First-principles data

At the LDA level, TiRhCoTl (space group F-43m) shows a net magnetic moment of 0.22 μB per atom.

At the WC level, MnFe5Co2 (space group I4/mmm) shows a net magnetic moment of 2.08 μB per atom.

According to LDA, cubic KMnCl3 (at 4 GPa) has a net magnetic moment of 0.00 μB per atom.

According to PBEsol+SOC, BaLaFeTaO6 (space group I-4) (-1.6% [100] uniaxial strain) has a net magnetic moment of 0.40 μB per atom.

According to r²SCAN, LaMn2In2B (space group P4/mmm) (on the lattice of LaRu2In2B) has a net magnetic moment of 0.88 μB per atom.

At the PBEsol level, LaFeO3 (space group Imma) (-0.8% biaxial strain in the (001) plane) shows a net magnetic moment of 0.56 μB per atom. Experimentally, unstrained LaFeO3 (orthorhombic perovskite, Pnma) has a saturation moment per atom of 0.0088 μB (single crystal, in a saturating field, weak ferromagnetic moment of canted antiferromagnet).

According to MS1, BaAg2MnSe4 (space group I222) (lattice parameters set to BaAg2MnS4 values) has a net magnetic moment of 0.42 μB per atom.

At the PBEsol level, ε-Co (space group P4132) (-4.5% biaxial strain parallel to (110), zero out-of-plane strain) shows a net magnetic moment of 1.55 μB per atom. In the lab, unstrained Co (close-packed) shows a saturation moment per atom of 1.7 μB.

According to PBEsol, Ti5Co4Ag (space group P4/mmm) (remark: doubtful) has a net magnetic moment of 0.26 μB per atom.

According to r²SCAN, TiCoCu (space group I4mm) (at 2.5 GPa) has a net magnetic moment of 0.23 μB per atom.

At the r²SCAN level, PuGa2 (space group P6/mmm) shows a net magnetic moment of 1.89 μB per atom.

According to PBEsol, CuF2 (space group I4/mmm) (remark: not the ground state) has a net magnetic moment of 0.00 μB per atom.

At the PBEsol level, TlUF6 (space group R-3) shows a net magnetic moment of 0.12 μB per atom.

At the r²SCAN level, Co4CuSn5 (space group P4/mmm) shows a net magnetic moment of 0.37 μB per atom.

At the PBEsol+SOC level, Pt2PdFe9 (space group P4/mmm) (-1.5% [001] uniaxial strain) shows a net magnetic moment of 2.06 μB per atom.

At the LDA+U level, Ba2SrFeO6 (space group Fm-3m) shows a net magnetic moment of 0.39 μB per atom.